Computed values

Sr2AsI (R-3m) / a fit to the RPA's screening (on r²SCAN's bands) / inverse range of the screening: 1.15 Å⁻¹